* SrAu4Sn6 (space group I-42m, No. 121): r2SCAN real part of the relative permittivity at 633 nm -13, imaginary dielectric function ε2(633 nm) 27
* ScZr3In4 (space group P4/mmm, No. 123): r2SCAN real part of the relative permittivity at 633 nm 4.0, imaginary dielectric function ε2(633 nm) 17
* HfTiSb (space group P4/nmm, No. 129): r2SCAN real part of the relative permittivity at 633 nm 2.0, imaginary dielectric function ε2(633 nm) 21
* La6RuRhPt2 (space group R3): r2SCAN real part of the relative permittivity at 633 nm -0.04, imaginary dielectric function ε2(633 nm) 17